At the r²SCAN on r²SCAN+rVV10 geometries level, the reaction As-Se + H2 → As-H + H-Se of one molecule with one As-Se bond in amorphous As2Se3 (at one 2.67 Å bond picked for a low transition state, with the attacked As bonded to 3 Se, and the leaving Se to 2 As at an angle of 108° to the bond) (remark: barely checked against measurements; a learned potential made the glass; probably about 0.2 eV too low, to judge by coupled cluster on molecules) shows a transition-state energy (relative to the free gas and the empty glass) of 1.27 eV and an activation barrier (from the molecule's lowest state beside the bond) of 0.88 eV.